Computed values

Q: What does binary-encounter-Bethe (BEB) theory on G0W0 levels//ωB97X-D3(BJ) give for gaseous AsHF2 (name: difluoroarsine) (remark: not checked against measurements)?
A: The electron-impact ionization rate constant (Maxwellian EEDF, T$_e$ = 2 eV) is 5.6e-17 m³/s, the electron-impact ionization rate constant (Maxwellian EEDF, T$_e$ = 3 eV) is 6e-16 m³/s, the electron-impact ionization rate constant (Maxwellian EEDF, T$_e$ = 5 eV) is 5e-15 m³/s and the electron-impact ionization rate constant (Maxwellian EEDF, T$_e$ = 10 eV) is 3.2e-14 m³/s.

Task: estimate the G0W0@ωB97X-D3(BJ)//ωB97X-D3(BJ) result for gaseous Ru(CNMe) (name: (methyl isocyanide)ruthenium) (remark: not checked against measurements).
Answer: vertical ionization energy from occupied level 1 (counted from the HOMO, degenerate levels as one) 6.0 eV, vertical ionization energy from occupied level 2 (counted from the HOMO, degenerate levels as one) 6.5 eV, vertical ionization energy from occupied level 3 (counted from the HOMO, degenerate levels as one) 6.5 eV, vertical ionization energy from occupied level 4 (counted from the HOMO, degenerate levels as one) 7.0 eV, vertical ionization energy from occupied level 5 (counted from the HOMO, degenerate levels as one) 7.3 eV and vertical ionization energy from occupied level 6 (counted from the HOMO, degenerate levels as one) 7.7 eV

Task: estimate the r2SCAN-D4/SMD//B3LYP-D4 result for the aqueous reaction of water with the SiGe model cluster Ge(SiH$_3$)(OH)$_2$-SiH$_3$ that breaks the Ge–Si bond (4 further explicit waters, in pure water, associative path) (remark: this method missed its lab check; in ωB97M-V/SMD it lies below a neighboring minimum, so is no barrier from that side).
Answer: G$_{rel}$ of the 1st TS (Ge–O formation with 2-fold H transfer, 25 °C, separated reactants as reference) 65.8 kJ/mol

Q: What does r2SCAN molecular dynamics give for one impact of a neutral 4 eV Xe atom on clean Pt(111) (incident at 45° from the normal, on a line that passes 1.61 Å from Pt at the top and 0.84 Å from Pt at the top, slab at 0 K, depths below the host's highest atom, negative above it) (remark: one trajectory, not a mean)?
A: The potential energy change ΔV at 436.4 fs along the trajectory is 0.55 eV and the potential energy change ΔV at 478.4 fs along the trajectory is 0.60 eV.

Q: What does HSE06 on r2SCAN geometries give for an O atom (bonded to 4 Ga; 2.24 Å from the defect) at an O vacancy (charge +2; the missing O was bonded to 3 Ga; nearest metals Ga at 1.6 Å, Ga at 2.0 Å, Ga at 2.1 Å, In at 2.9 Å and Ga at 3.6 Å) in amorphous In-Ga-O with In:Ga = 1:5 (remark: such values missed their lab check; a learned potential made the glass)?
A: The electric quadrupole coupling constant C_Q of the O-17 nucleus is 4.06 MHz.

Task: estimate the DFT (PBEsol) result for PtSi in Pnma (MnP-type structure, axes b < a < c, in shear on (010) along [100], other stresses relaxed) (remark: in r2SCAN the structure is unstable, or nearly so, even before it's strained).
Answer: true shear stress τ at γ = 21% 6.51 GPa, true shear stress τ at γ = 24.5% 6.98 GPa, true shear stress τ at γ = 28% 7.32 GPa, true shear stress τ at γ = 29.8% 7.38 GPa, true shear stress τ at γ = 31.5% 7.32 GPa and true shear stress τ at γ = 32.4% 7.18 GPa

Q: What does RPBE-D3//r2SCAN+rVV10 give for B$_2$H$_6$ on GaN(0001) terminated by a 3:1 mix of NH$_2$ and NH$_3$ on the top Ga atoms (coverage 0.95 per nm², intact) (remark: not checked against measurements; the slab has an unscreened polarization field)?
A: The electronic adsorption energy ΔE$_{ads}$, exothermic negative is -0.26 eV.

Q: What does r2SCAN meta-GGA give for an O atom (bonded to 4 Zn; 3.76 Å from the defect) at an O vacancy (charge +2; the missing O was bonded to 4 Zn; nearest metals Zn at 2.2 Å, Zn at 2.4 Å, Zn at 2.5 Å, Zn at 2.8 Å and Zn at 3.5 Å) in amorphous In-Zn oxide (In:Zn = 1:3) (remark: not checked against measurements; a learned potential made the glass; without the cell's charged background, about 0.2 eV higher per unit of positive charge; with the core hole its sign may differ)?
A: The O 1s binding energy shift in the initial-state approximation, relative to the O mean in the pristine film is 0.48 eV and the ΔE$_B$(O 1s, initial state) with respect to the same site in the defect-free cell is 0.24 eV.